First-principles data

Task: estimate the DFT-LDA result for MoLaN3 (Pmc21, no. 26) (remark: doubtful: it relaxed to a cell whose proportions differ from the given one's by over 8%).
Answer: calculated bandgap energy 0.19 eV

Task: estimate the PET-MAD-S 1.6 (machine-learned potential) result for SnCdPb4Se6 (P-3m1, no. 164).
Answer: arithmetic mean of the Voigt and Reuss shear moduli 20.91 GPa, aggregate Young's modulus Y (VRH) 55.10 GPa, elastic constant C11 74.21 GPa, elastic constant C12 37.53 GPa, elastic constant C13 39.47 GPa and elastic constant C33 72.40 GPa

Q: What does PBE0+SOC give for AlGaAg2Se4 (I-42m, no. 121)?
A: The calculated Eg^dir is 1.874 eV.

Q: What does MACE-MPA-0 (machine-learned potential) give for Sc6Sn2C (P-3m1)?
A: The arithmetic mean of the Voigt and Reuss shear moduli is 42.16 GPa, the aggregate Young's modulus Y (VRH) is 101.5 GPa, the elastic constant C11 is 134.6 GPa, the elastic constant C12 is 30.47 GPa, the elastic constant C13 is 19.70 GPa and the elastic constant C33 is 109.8 GPa.

Q: What does MS-PBEl give for Sn2Ga (C2/m, no. 12)?
A: The near-Fermi-level density of states (DOS, window half-width ≈ 0.2 eV) is 0.473 states/eV per atom and the mean Fermi velocity ⟨vF⟩ is 11.50 10⁵ m/s.

Q: What does GGA-PBEsol give for Ga2Hf5C3 (R-3m, no. 166) (at 4 GPa)?
A: The near-Fermi-level density of states (DOS, window half-width ≈ 0.2 eV) is 0.236 states/eV per atom.

Task: estimate the MACE-MPA-0 (machine-learned potential) result for Sn2CdZnP3As (P1, no. 1) (+1% biaxial strain in the (001) plane) (remark: without LO-TO splitting).
Answer: maximum zone-center phonon frequency (no LO-TO splitting) 313 cm⁻¹

Q: What does PET-OMat-S (machine-learned potential) give for TaAg3S2Te2 (C2, no. 5)?
A: The formation enthalpy is -0.28 eV/atom.

Q: What does HSE give for InAu2Ta2 (I4/mmm, no. 139) (on the lattice of Ta2Rh2In)?
A: The calculated bandgap energy is 0.00 eV.

Task: estimate the optB88-vdW result for CuScY (P4/nmm, no. 129).
Answer: volume per atom 22.6 Å^3/atom

Task: estimate the MS0 result for W3Si4 (I4/mmm, no. 139).
Answer: volume per atom 13.7 Å^3/atom

Task: estimate the GGA-PBEsol result for Ga4NPAs2 (Amm2, no. 38).
Answer: near-Fermi-level density of states (DOS, window half-width ≈ 0.2 eV) 0.112 states/eV per atom